First-principles data

LAK on r2SCAN geometries run on ZnTe (F-43m) with I on 6.25% of the Te sites (1.1×10²¹ cm⁻³), periodic array of neutral dopants, at the undoped r2SCAN+rVV10 lattice, no spin-orbit coupling (remark: the same calculation in HSE06 missed its lab check) finished: calculated host band gap change from the same number of free electrons alone (jellium countercharge, no dopant atoms) = -0.010 eV
DFT-r2SCAN run on InGaZnO4 (R3m) containing 1.4×10²¹ cm⁻³ of Ta_Ga defects (11.1% of Ga sites), crystal with Ga and Zn in separate layers, periodic array of neutral dopants, at the undoped r2SCAN lattice, site symmetry m, no spin-orbit coupling (remark: the same calculation in HSE06 missed its lab check; another form is close in energy, and other methods may prefer it) finished: calculated host band gap change from the same number of free electrons alone (jellium countercharge, no dopant atoms) = -0.001 eV, optical band gap widening (undoped host, same electron concentration, jellium background) = 1.893 eV, optical mass of the pristine host at the same free-electron density with compensating jellium = 0.633 m₀, unscreened ω_p of the jellium-compensated pristine host at equal electron concentration = 2.44 eV